Calculated properties

1. loss of one Cl atom from adsorbed BCl₃ to the Mo(111) surface, leaving BCl₂* and Cl*: optB88-vdW//rev-vdW-DF2 (remark: the same calculation in rev-vdW-DF2 missed its lab check) activation energy from the adsorbed reactant 0.04 eV, saddle-point energy with respect to the gaseous reactant -2.58 eV